Calculations on Ta2W in Fmmm (-0.75% [100] uniaxial strain) with PBEsol yield a DOS within ~0.2 eV of E_F of 0.908 states/eV per atom, a mean Fermi speed of 5.688 10⁵ m/s, a strain energy per atom of 0.732 meV per atom and a σ_uniaxial (tensile > 0) of -1.553 GPa.